Computed values

## ordered Hf0.5Ti0.5Si (Pmc21, No. 26)
r2SCAN results
electronic density of states near the Fermi level (within about 0.2 eV): 0.237 states/eV per atom

## Hf3TaNb2N6 (P3m1, No. 156), substitutional vanadium impurity at the Hf site (site 1 of 3), 1 out of 12
LDA results
electronic density of states near the Fermi level (within about 0.4 eV): 0.307 states/eV per atom